Calculated properties

thermal ALD cycle Rh(CH2CHCH2)(CO)2 / purge / O3 / purge for Rh on Rh(100), doses: 10 Pa for 2 s then 100 Pa for 10 s, with 5 s purges | a mean-field microkinetic model on RPBE//rev-vdW-DF2 (worse than guessing on published processes) (remark: this model missed its lab check; the model has no sink for the precursor's carbon, so any that stays limits growth; saturation is unsure, as dense layers rebuild the surface; self-limited growth) | net Rh growth per cycle (100 °C) 3.3 atoms/nm² | net Rh growth per cycle (200 °C) 4.4 atoms/nm² | net Rh growth per cycle (300 °C) 4.0 atoms/nm²